Simulation summary

trigonal Cu2BaGeS4 (P3121); r2SCAN meta-GGA; lattice thermal conductivity along a at 300 K by the Boltzmann equation in r2SCAN 1.86 W/(m K); lattice thermal conductivity along b at 300 K by the Boltzmann equation in r2SCAN 1.86 W/(m K); lattice thermal conductivity along c at 300 K by the Boltzmann equation in r2SCAN 1.76 W/(m K); free path beyond which half of the heat is carried at 300 K by the Boltzmann equation in r2SCAN 59.3 nm; mean lattice thermal conductivity with one isotope of each element at 300 K by the Boltzmann equation in r2SCAN 1.83 W/(m K); share of the heat-carrying phonons' scattering that is by four-phonon collisions at 300 K by the Boltzmann equation in r2SCAN 7.2 %
tetragonal CaB2C2 (I4/mcm); r2SCAN meta-GGA; lattice thermal conductivity along a at 300 K by the Boltzmann equation in r2SCAN 44.92 W/(m K); lattice thermal conductivity along b at 300 K by the Boltzmann equation in r2SCAN 44.92 W/(m K); lattice thermal conductivity along c at 300 K by the Boltzmann equation in r2SCAN 14.39 W/(m K); free path beyond which half of the heat is carried at 300 K by the Boltzmann equation in r2SCAN 26.5 nm; mean lattice thermal conductivity with one isotope of each element at 300 K by the Boltzmann equation in r2SCAN 38.82 W/(m K); share of the heat-carrying phonons' scattering that is by four-phonon collisions at 300 K by the Boltzmann equation in r2SCAN 7.7 %